Computed values

Q: What does DFT (r2SCAN) give for zinc substituted for silicon at the coincidence interface between silicon-terminated CoSi$_{2}$(111) and tantalum-terminated WC-structured TaN(0001) (preferred site, area per solute 0.86 nm², surface cell ratio 7:12, relative rotation 10.9°, residual TaN strain -2.2% / -2.2%) (remark: an idealized interface, with no sites tried inside the TaN)?
A: The distance between the zinc solute and its closest cobalt neighbor is 2.40 Å, the distance between the zinc solute and its closest silicon neighbor is 2.57 Å, the net atomic charge of the Zn solute (Bader) is 0.34 e and the Voronoi cell volume of the Zn solute is 14.2 Å3.